Crystal & System & Functional & Remark & Result \\
\hline
gaseous CH2CFCF2 & - & ωB97M-V//ωB97X-D3(BJ) & not checked against measurements & first adiabatic ionization energy 8.01 eV \\
gaseous H5O3Si3 (SMILES O1[SiH]O[SiH2]O[SiH2]1) & - & ωB97M-V//ωB97X-D3(BJ) & not checked against measurements & first adiabatic ionization energy 6.61 eV \\
gaseous C9H13 (SMILES C[CH]C1=CC=C(C)CC1) & - & ωB97M-V//ωB97X-D3(BJ) & not checked against measurements & first adiabatic ionization energy 6.24 eV \\
gaseous GeCl2I2 & name: dichlorodiiodogermane & ωB97M-V//ωB97X-D3(BJ) & not checked against measurements & first adiabatic ionization energy 9.59 eV; EA (adiabatic) 2.47 eV \\
gaseous V(NH2)3 & name: triamidovanadium & CCSD(T)//ωB97X-D3(BJ) & not checked against measurements & first adiabatic ionization energy 6.79 eV; EA (adiabatic) 0.48 eV; anion VDE 1.04 eV \\
gaseous Mo(C4H6)(CO) & name: (butadiene)(carbonyl)molybdenum & CCSD(T)//ωB97X-D3(BJ) & not checked against measurements; a ground state's spin is unsure & first adiabatic ionization energy 6.73 eV; EA (adiabatic) 0.93 eV; anion VDE 0.91 eV \\
gaseous ZnEt(NMe2) & name: (dimethylamido)(ethyl)zinc & PBE0-D3(BJ)//ωB97X-D3(BJ) & not checked against measurements; a structure keeps a stray imaginary mode & first adiabatic ionization energy 7.13 eV \\
gaseous TaCl2(OiPr) & name: dichloro(isopropoxo)tantalum & ωB97M-V//ωB97X-D3(BJ) & not checked against measurements; spin-contaminated & first adiabatic ionization energy 6.81 eV \\
gaseous AsCl2Br & name: bromodichloroarsine & ωB97M-V//ωB97X-D3(BJ) & not checked against measurements & first adiabatic ionization energy 10.14 eV; electron affinity (vertical) 0.33 eV; EA (adiabatic) 1.88 eV; anion VDE 3.97 eV \\
gaseous MnOCl2 & name: dichlorooxomanganese & ωB97M-V//ωB97X-D3(BJ) & not checked against measurements & adiabatic ionization energy (rearranged cation) 10.24 eV; electron affinity (vertical) 2.99 eV \\
gaseous Y & name: yttrium atom & ωB97M-V//ωB97X-D3(BJ) & not checked against measurements; an atom's spin-orbit lowering may be too small; a ground state's spin is unsure; spin-contaminated & first adiabatic ionization energy 6.17 eV \\
gaseous GaH2(NHMe) & name: dihydrido(methylamido)gallium & r2SCAN-D4//ωB97X-D3(BJ) & not checked against measurements & first adiabatic ionization energy 8.25 eV \\
gaseous PF2Br & name: bromodifluorophosphine & r2SCAN-D4//ωB97X-D3(BJ) & not checked against measurements & first adiabatic ionization energy 10.14 eV; EA (adiabatic) 0.99 eV; anion VDE 3.36 eV \\
gaseous WBr3 & name: tungsten tribromide & CCSD(T)//ωB97X-D3(BJ) & not checked against measurements; a ground state's spin is unsure & first adiabatic ionization energy 7.98 eV \\
gaseous SbCl2(PH3) & name: dichloro(phosphine)antimony & ωB97M-V//ωB97X-D3(BJ) & not checked against measurements & first adiabatic ionization energy 6.85 eV \\
gaseous PtO & name: platinum monoxide & B2GP-PLYP-D3(BJ)//ωB97X-D3(BJ) & this method's mean absolute error is over its lab check's limit & first adiabatic ionization energy 10.12 eV \\
gaseous Ni(NH2)2 & name: diamidonickel & B2GP-PLYP-D3(BJ)//ωB97X-D3(BJ) & not checked against measurements; a ground state's spin is unsure & first adiabatic ionization energy 8.53 eV \\
gaseous Zn(NHtBu) & name: (tert-butylamido)zinc & CCSD(T)//ωB97X-D3(BJ) & not checked against measurements; the ion is at best metastable & first adiabatic ionization energy 7.30 eV \\
gaseous Ir(C2H4)2 & name: bis(ethylene)iridium & ωB97M-V//ωB97X-D3(BJ) & not checked against measurements; a ground state's spin is unsure; the ion may have a lower form & first adiabatic ionization energy 7.59 eV \\
gaseous SiHFClI & name: chlorofluoroiodosilane & r2SCAN-D4//ωB97X-D3(BJ) & - & first adiabatic ionization energy 9.78 eV \\
gaseous In(NEtMe)2 & name: bis(ethylmethylamido)indium & r2SCAN-D4//ωB97X-D3(BJ) & not checked against measurements; the ion is at best metastable & first adiabatic ionization energy 6.16 eV \\
gaseous GaMe2(CH2tBu) & name: dimethyl(neopentyl)gallium & ωB97M-V//ωB97X-D3(BJ) & not checked against measurements & first adiabatic ionization energy 8.03 eV \\
gaseous GaH2(NEt2) & name: (diethylamido)dihydridogallium & PBE0-D3(BJ)//ωB97X-D3(BJ) & not checked against measurements & first adiabatic ionization energy 7.57 eV \\
gaseous PtCl & name: platinum monochloride & CCSD(T)//ωB97X-D3(BJ) & not checked against measurements; includes a large, rough spin-orbit shift & first adiabatic ionization energy 9.55 eV; electron affinity (vertical) 2.41 eV; EA (adiabatic) 2.42 eV; anion VDE 2.42 eV \\
gaseous NiI & name: nickel monoiodide & B2GP-PLYP-D3(BJ)//ωB97X-D3(BJ) & not checked against measurements; the double hybrid and the other functionals disagree; includes a large, rough spin-orbit shift; a ground state's spin is unsure; an electronic state is unsure & first adiabatic ionization energy 9.28 eV \\
gaseous SbH2(OiPr) & name: dihydrido(isopropoxo)antimony & PBE0-D3(BJ)//ωB97X-D3(BJ) & not checked against measurements; the ion is at best metastable & first adiabatic ionization energy 8.62 eV \\
gaseous Fe(CO)3 & name: tricarbonyliron & PBE0-D3(BJ)//ωB97X-D3(BJ) & - & first adiabatic ionization energy 7.05 eV \\
gaseous BMeCl & name: chloro(methyl)boron & B2GP-PLYP-D3(BJ)//ωB97X-D3(BJ) & - & first adiabatic ionization energy 6.64 eV \\
gaseous TiBr & name: titanium monobromide & B2GP-PLYP-D3(BJ)//ωB97X-D3(BJ) & not checked against measurements & first adiabatic ionization energy 6.93 eV; electron affinity (vertical) 1.12 eV; EA (adiabatic) 1.20 eV; anion VDE 1.25 eV \\
gaseous NiCl(NH2) & name: amidochloronickel & r2SCAN-D4//ωB97X-D3(BJ) & not checked against measurements; a ground state's spin is unsure & first adiabatic ionization energy 9.33 eV \\
gaseous Zn(OiPr) & name: isopropoxozinc & B2GP-PLYP-D3(BJ)//ωB97X-D3(BJ) & not checked against measurements; the ion is at best metastable & first adiabatic ionization energy 8.06 eV \\
gaseous SbOF2 & name: difluorooxoantimony & ωB97M-V//ωB97X-D3(BJ) & not checked against measurements; a ground state's spin is unsure & first adiabatic ionization energy 11.13 eV \\